Simulation summary

crystal	space group	case	method	remark	result
TiSi	Pnma	randomly placed Ti vacancies, 3.1 per 100 lattice sites, or 6% of the Ti sites	r²SCAN on PBEsol geometries	-	rough proportion of the projected density of states (PDOS) at the Fermi energy due to titanium 93 %; rough proportion of the projected density of states (PDOS) at the Fermi energy due to silicon 7 %
ruthenium aluminide	Pm-3m	H atoms dispersed at random in the lattice interstices, 2.8 per 100 lattice sites	r²SCAN on PBEsol geometries	-	rough proportion of the projected density of states (PDOS) at the Fermi energy due to ruthenium 100 %; rough proportion of the projected density of states (PDOS) at the Fermi energy due to aluminum 0.0 %; rough proportion of the projected density of states (PDOS) at the Fermi energy due to hydrogen 0.0 %
MoSi2	I4/mmm	antisite disorder, long-range order parameter 0.76, where 1 is ordered and 0 random	r²SCAN on PBEsol geometries	run without spin, though such a defect may be magnetic	rough proportion of the projected density of states (PDOS) at the Fermi energy due to molybdenum 81 %; rough proportion of the projected density of states (PDOS) at the Fermi energy due to silicon 19 %
titanium trialuminide	I4/mmm	randomly distributed Al vacancies, D022 structure, 3.1 per 100 lattice sites, or 4% of the Al sites	r²SCAN on PBEsol geometries	-	rough proportion of the projected density of states (PDOS) at the Fermi energy due to titanium 87 %; rough proportion of the projected density of states (PDOS) at the Fermi energy due to aluminum 13 %
AlCu	C2/m	randomly distributed Al vacancies, 12.0 per 100 lattice sites, or 24% of the Al sites	r²SCAN on PBEsol geometries	the lattice partly rebuilt itself on relaxing; a cell changed shape, which a film might not allow; not fully relaxed	rough proportion of the projected density of states (PDOS) at the Fermi energy due to aluminum 21 %; rough proportion of the projected density of states (PDOS) at the Fermi energy due to copper 79 %
titanium disilicide	Cmcm	randomly distributed Si vacancies, 12.1 per 100 lattice sites, or 18% of the Si sites	r²SCAN on PBEsol geometries	-	rough proportion of the projected density of states (PDOS) at the Fermi energy due to titanium 87 %; rough proportion of the projected density of states (PDOS) at the Fermi energy due to silicon 13 %
copper dialuminide	I4/mcm	randomly distributed substitutional Cu on Al sites, 6.2 per 100 lattice sites, or 9% of the Al sites	r²SCAN on PBEsol geometries	-	rough proportion of the projected density of states (PDOS) at the Fermi energy due to copper 62 %; rough proportion of the projected density of states (PDOS) at the Fermi energy due to aluminum 38 %
tantalum carbide	Fm-3m	randomly distributed substitutional B on C sites, 12.0 per 100 lattice sites, or 24% of the C sites	r²SCAN on PBEsol geometries	-	rough proportion of the projected density of states (PDOS) at the Fermi energy due to tantalum 82 %; rough proportion of the projected density of states (PDOS) at the Fermi energy due to carbon 13 %; rough proportion of the projected density of states (PDOS) at the Fermi energy due to boron 5 %
nickel monoaluminide	Pm-3m	randomly distributed Ni vacancies, 6.1 per 100 lattice sites, or 12% of the Ni sites	r²SCAN on PBEsol geometries	-	rough proportion of the projected density of states (PDOS) at the Fermi energy due to nickel 90 %; rough proportion of the projected density of states (PDOS) at the Fermi energy due to aluminum 10 %
Al3Zr	Pm-3m	randomly placed Al atoms on Zr sites, 5.8 per 100 lattice sites, or 23% of the Zr sites	r²SCAN on PBEsol geometries	-	rough proportion of the projected density of states (PDOS) at the Fermi energy due to zirconium 61 %; rough proportion of the projected density of states (PDOS) at the Fermi energy due to aluminum 39 %
ditantalum silicide	I4/mcm	randomly distributed substitutional Ta on Si sites, 6.2 per 100 lattice sites, or 19% of the Si sites	r²SCAN on PBEsol geometries	many defects may have changed form on relaxing	rough proportion of the projected density of states (PDOS) at the Fermi energy due to tantalum 100 %; rough proportion of the projected density of states (PDOS) at the Fermi energy due to silicon 0.0 %
dimolybdenum nitride	I41/amd	randomly distributed substitutional Al on Mo sites, 3.1 per 100 lattice sites, or 5% of the Mo sites	r²SCAN on PBEsol geometries	the perfect host distorts too; even the perfect host changes shape in PBEsol, so it may not keep this structure	rough proportion of the projected density of states (PDOS) at the Fermi energy due to molybdenum 94 %; rough proportion of the projected density of states (PDOS) at the Fermi energy due to nitrogen 6 %; rough proportion of the projected density of states (PDOS) at the Fermi energy due to aluminum 0.0 %